Formula, Space group, Case, Method, Remark, Result
trigonal Cd6SeSTe4, P3, "under uniaxial strain of +2.4% in the [1-100] direction, other dimensions fixed", DFT-PBE, -, hole effective mass (harmonic mean over directions) 0.154 m₀
monoclinic HfZrGe2O8, P2, -, TPSS, -, hole effective mass (harmonic mean over directions) 1.587 m₀
YGa2N3, P21/m, -, DFT-PBEsol, -, hole effective mass (harmonic mean over directions) 0.841 m₀
tetragonal ZnSn3O4, P4mm, -, rVV10, -, hole effective mass (harmonic mean over directions) 0.909 m₀
monoclinic ordered Ga0.75Al0.25As, Pm, -, DFT-PBE, -, hole effective mass (harmonic mean over directions) 0.095 m₀
tetragonal ordered Sc0.5In0.5N, P4/mmm, -, MS2, doubtful, hole effective mass (harmonic mean over directions) 0.584 m₀
monoclinic Sc2InGaO6, Cm, -, mBJ, -, hole effective mass (harmonic mean over directions) 2.748 m₀
B5P3As2, R3m, +3% biaxial strain in the (0001) plane, SCAN, -, hole effective mass (harmonic mean over directions) 0.267 m₀; energy difference ΔE with respect to the unstrained lattice 27.56 meV atom⁻¹; ⟨σ_∥⟩ (tension positive) 11.33 GPa
BaSrTi2O6, Pmm2, +0.75% uniaxial strain along [100], DFT-PBEsol, doubtful, hole effective mass (harmonic mean over directions) 1.134 m₀
AlB4N5, R3m, -, DFT-r2SCAN, -, hole effective mass (harmonic mean over directions) 0.958 m₀
B1 SrSe, -, -, GLLB-SC, -, hole effective mass (harmonic mean over directions) 0.541 m₀
orthorhombic ordered Ge0.125Si0.875, Amm2, (100) plane strained biaxially by -0.5%, GFN1-xTB (tight binding), doubtful: the gap is so narrow that the bands may be inverted, hole effective mass (harmonic mean over directions) 0.321 m₀
In8TeSSe6, Cm, -, DFT-r2SCAN, -, hole effective mass (harmonic mean over directions) 0.235 m₀
GeS, -, sheet, DFT-PBE, doubtful, hole effective mass (harmonic mean over directions) 0.378 m₀
CaGaGeH, P3m1, -, DFT-r2SCAN, -, hole effective mass (harmonic mean over directions) 0.268 m₀
trigonal Mg2CdZn3Se6, P3m1, (11-20) plane strained biaxially by +1%, mBJ, -, hole effective mass (harmonic mean over directions) 0.627 m₀